With r2SCAN+rVV10, we obtain for monoclinic HgMg5Br12 [C2/m] a field gradient Vzz (Hg) of 2.24 ×10²¹ V/m², a field gradient's asymmetry (Hg) of 0.01, a quadrupole coupling size (Hg) of 21.0 MHz and a highest NQR line (Hg) of 10.5 MHz. With DFT-r2SCAN, we obtain for monoclinic ZnAu2Pd6 [C2/m] a field gradient Vzz (Au) of -1.49 ×10²¹ V/m², a field gradient's asymmetry (Au) of 0.84, a quadrupole coupling size (Au) of 19.7 MHz and a highest NQR line (Au) of 11.0 MHz. With DFT-r2SCAN, we obtain for monoclinic Al3PtY3 [C2/m] a field gradient Vzz (Pt) of 18.5 ×10²¹ V/m² and a field gradient's asymmetry (Pt) of 0.26. With DFT-r2SCAN, we obtain for orthorhombic Au2CuSc [Pmmn] a field gradient Vzz (Au) of 4.38 ×10²¹ V/m², a field gradient's asymmetry (Au) of 0.08, a quadrupole coupling size (Au) of 57.9 MHz and a highest NQR line (Au) of 29.0 MHz. Calculations on monoclinic InPd2RhBa8 [P2/m] with DFT-r2SCAN yield a field gradient Vzz (Rh) of -1.47 ×10²¹ V/m², a field gradient's asymmetry (Rh) of 0.90, a field gradient Vzz (Pd) of -3.06 ×10²¹ V/m², a field gradient's asymmetry (Pd) of 0.43, a quadrupole coupling size (Pd) of 48.8 MHz and a highest NQR line (Pd) of 14.1 MHz. With DFT-r2SCAN, we obtain for Mg2Pt2Zn3 [C2/m] a field gradient Vzz (Pt) of 14.1 ×10²¹ V/m² and a field gradient's asymmetry (Pt) of 0.63. With DFT-r2SCAN, we obtain for rhombohedral AuPt8Sr3 [R3m] a field gradient Vzz (Au) of -2.05 ×10²¹ V/m², a field gradient's asymmetry (Au) of 0.00, a quadrupole coupling size (Au) of 27.1 MHz and a highest NQR line (Au) of 13.6 MHz. Calculations on PrAuPb [P63/mmc] with DFT-r2SCAN yield a field gradient Vzz (Au) of 21.6 ×10²¹ V/m², a field gradient's asymmetry (Au) of 0.00, a quadrupole coupling size (Au) of 286 MHz and a highest NQR line (Au) of 143 MHz. With DFT-r2SCAN, we obtain for BaMgAg2Au [Imm2] a field gradient Vzz (Au) of -19.3 ×10²¹ V/m², a field gradient's asymmetry (Au) of 0.38, a quadrupole coupling size (Au) of 255 MHz and a highest NQR line (Au) of 131 MHz. Calculations on orthorhombic GaIrNb2 [Pmmm] with DFT-r2SCAN yield a field gradient Vzz (Ir) of -14.5 ×10²¹ V/m² and a field gradient's asymmetry (Ir) of 0.30. With DFT-r2SCAN, we obtain for orthorhombic PtPd4Sc [Cmmm] a field gradient Vzz (Pt) of -16.4 ×10²¹ V/m² and a field gradient's asymmetry (Pt) of 0.39. Calculations on orthorhombic Ga2Ir [Pnma] with DFT-r2SCAN yield a field gradient Vzz (Ir) of -17.1 ×10²¹ V/m², a field gradient's asymmetry (Ir) of 0.09, a quadrupole coupling size (Ir) of 337 MHz and a highest NQR line (Ir) of 169 MHz. With DFT-r2SCAN, we obtain for tetragonal AuNiFe2N [P4/mmm] a field gradient Vzz (Au) of -1.39 ×10²¹ V/m², a field gradient's asymmetry (Au) of 0.75, a quadrupole coupling size (Au) of 18.4 MHz and a highest NQR line (Au) of 10.0 MHz. With DFT-r2SCAN, we obtain for orthorhombic PtNbGe [Pnma] a field gradient Vzz (Pt) of -3.87 ×10²¹ V/m² and a field gradient's asymmetry (Pt) of 0.19. Calculations on monoclinic AlZnAu2 [C2/m] with DFT-r2SCAN yield a field gradient Vzz (Au) of 2.48 ×10²¹ V/m², a field gradient's asymmetry (Au) of 0.97, a quadrupole coupling size (Au) of 32.8 MHz and a highest NQR line (Au) of 18.8 MHz. With DFT-r2SCAN, we obtain for tetragonal Zn2Pt4MgGe [P4/mmm] a field gradient Vzz (Pt) of 13.4 ×10²¹ V/m² and a field gradient's asymmetry (Pt) of 0.73. With DFT-r2SCAN, we obtain for hexagonal Pt4CaB [P6/mmm] a field gradient Vzz (B) of -0.35 ×10²¹ V/m², a quadrupole coupling size (B) of 0.342 MHz and a highest NQR line (B) of 0.171 MHz. With DFT-r2SCAN, we obtain for tetragonal IrZrCa [P4/nmm] a field gradient Vzz (Ir) of -1.66 ×10²¹ V/m², a field gradient's asymmetry (Ir) of 0.00, a quadrupole coupling size (Ir) of 32.7 MHz and a highest NQR line (Ir) of 16.4 MHz. Calculations on Ir2Pt [I4/mmm] with DFT-r2SCAN yield a field gradient Vzz (Ir) of -1.40 ×10²¹ V/m², a field gradient's asymmetry (Ir) of 0.00, a quadrupole coupling size (Ir) of 27.6 MHz, a highest NQR line (Ir) of 13.8 MHz, a field gradient Vzz (Pt) of 0.40 ×10²¹ V/m² and a field gradient's asymmetry (Pt) of 0.00. Calculations on rhombohedral AuSc2Se [R-3m] with DFT-r2SCAN yield a field gradient Vzz (Au) of -39.8 ×10²¹ V/m² and a field gradient's asymmetry (Au) of 0.00. With DFT-r2SCAN, we obtain for tetragonal PtPd4Sr2Sb3 [P-4m2] a field gradient Vzz (Pt) of 3.10 ×10²¹ V/m² and a field gradient's asymmetry (Pt) of 0.00. With DFT-r2SCAN, we obtain for tetragonal IrZr10Sb5 [I422] a field gradient Vzz (Ir) of 19.9 ×10²¹ V/m², a field gradient's asymmetry (Ir) of 0.00, a quadrupole coupling size (Ir) of 393 MHz and a highest NQR line (Ir) of 196 MHz. Calculations on orthorhombic CuPtY2 [Pmn2_1] with DFT-r2SCAN yield a field gradient Vzz (Pt) of -19.8 ×10²¹ V/m² and a field gradient's asymmetry (Pt) of 0.65. Calculations on RbAuSe2 [P4/mbm] with r2SCAN+rVV10 yield a field gradient Vzz (Au) of 21.2 ×10²¹ V/m² and a field gradient's asymmetry (Au) of 0.44. With r2SCAN+rVV10, we obtain for Sr2AuP2 [C2/m] a field gradient Vzz (Au) of 51.3 ×10²¹ V/m², a field gradient's asymmetry (Au) of 0.14, a quadrupole coupling size (Au) of 679 MHz and a highest NQR line (Au) of 340 MHz. With r2SCAN+rVV10, we obtain for triclinic VHgO3 [P-1] a field gradient Vzz (Hg) of -54.4 ×10²¹ V/m², a field gradient's asymmetry (Hg) of 0.17, a quadrupole coupling size (Hg) of 509 MHz and a highest NQR line (Hg) of 256 MHz. Calculations on tetragonal Pt2Fe [I4/mmm] with DFT-r2SCAN yield a field gradient Vzz (Pt) of 7.69 ×10²¹ V/m² and a field gradient's asymmetry (Pt) of 0.00. With DFT-r2SCAN, we obtain for Nb2AuB2 [Cmmm] a field gradient Vzz (Au) of 9.70 ×10²¹ V/m² and a field gradient's asymmetry (Au) of 0.69. Calculations on tetragonal InIrCa2N [P4/mmm] with DFT-r2SCAN yield a field gradient Vzz (Ir) of -38.9 ×10²¹ V/m² and a field gradient's asymmetry (Ir) of 0.00. Calculations on tetragonal Pt3HfLa2Ge4 [P-4m2] with DFT-r2SCAN yield a field gradient Vzz (Hf) of 2.06 ×10²¹ V/m². With r2SCAN+rVV10, we obtain for monoclinic Ir2PtTe6 [C2/m] a field gradient Vzz (Pt) of -5.02 ×10²¹ V/m², a field gradient's asymmetry (Pt) of 0.68, a field gradient Vzz (Ir) of -9.23 ×10²¹ V/m², a field gradient's asymmetry (Ir) of 0.31, a quadrupole coupling size (Ir) of 182 MHz and a highest NQR line (Ir) of 92.6 MHz. Calculations on orthorhombic Ir2Rh3Ba2B4 [Fmmm] with DFT-r2SCAN yield a field gradient Vzz (Ir) of 34.4 ×10²¹ V/m² and a field gradient's asymmetry (Ir) of 0.05.